Within vdW-DF2, SrCu3Si2 [P6/mmm] (remark: without LO-TO splitting) is found to have a highest zone-center phonon of 229 cm⁻¹. SnGeO4 [Pmmm] (+3% uniaxial strain along [100]) was studied in HSE06 (remark: without LO-TO splitting), where its highest zone-center phonon equals 870 cm⁻¹.